Calculated properties

* B3 BeTe, -1.5% [110] uniaxial strain: r2SCAN lowest zone-center optical phonon frequency (negative if imaginary) 457.0 cm⁻¹, Tr(κ_L)/3 at 300 K 81.51 W m-1 K-1, orientation-averaged phonon thermal conductivity at 300 K for isotopically pure material 166.9 W m-1 K-1
* trigonal VAlC2 (vanadium aluminum carbide) (P3m1): PET-OMat-S (machine-learned potential) lowest zone-center optical phonon frequency (negative if imaginary) 226.1 cm⁻¹
* orthorhombic Zn4CdSe4Te (Imm2): PBEsol lowest zone-center optical phonon frequency (negative if imaginary) 34.76 cm⁻¹
* monoclinic Cs2ScAlTe4 (cesium scandium aluminum telluride) (C2): r2SCAN lowest zone-center optical phonon frequency (negative if imaginary) 24.01 cm⁻¹, average ε_∞ 4.325, n_∞ (orientational average) 2.080